Calculated properties

Compound & Space group & System & Functional & Remark & Result \\
\hline
divanadium nitride (V$_2$N) & P$\bar{3}$1m, no. 162 & yttrium diffusing by the vacancy mechanism, on V's site, paired with a vacancy of V, rich limits set by the pure elements or spontaneous vacancies, ignoring other compounds & RPBE on r2SCAN geometries & the same calculation in r2SCAN missed its lab check; diffusion in real samples may be far faster & activation energy of diffusion with equilibrium vacancies, V-rich 4.54 eV; activation energy of diffusion with equilibrium vacancies, N-rich 3.26 eV \\
niobium subnitride (Nb$_2$N) & P$\bar{3}$1m, no. 162 & iridium diffusing by the vacancy mechanism, on Nb's site, paired with a vacancy of Nb, rich limits set by the pure elements or spontaneous vacancies, ignoring other compounds & r2SCAN & this method missed its lab check; diffusion in real samples may be far faster & activation energy of diffusion with equilibrium vacancies, Nb-rich 5.32 eV; activation energy of diffusion with equilibrium vacancies, N-rich 3.74 eV \\
rhodium aluminide (RhAl) & Pm$\bar{3}$m, no. 221 & gallium diffusing by the vacancy mechanism, on Rh's site, paired with a vacancy of Rh, rich limits set by the pure elements or spontaneous vacancies, ignoring other compounds & optB86b-vdW on r2SCAN geometries & the same calculation in r2SCAN missed its lab check; an upper bound; diffusion in real samples may be far faster & activation energy of diffusion with equilibrium vacancies, Rh-rich 4.79 eV; activation energy of diffusion with equilibrium vacancies, Al-rich 3.05 eV \\
vanadium mononitride (VN) & P$\bar{6}$m2, no. 187 & titanium diffusing by the vacancy mechanism, on V's site, paired with a vacancy of V, rich limits set by the pure elements or spontaneous vacancies, ignoring other compounds & RPBE on r2SCAN geometries & the same calculation in r2SCAN missed its lab check; diffusion in real samples may be far faster & activation energy of diffusion with equilibrium vacancies, V-rich 6.15 eV; activation energy of diffusion with equilibrium vacancies, N-rich 4.20 eV \\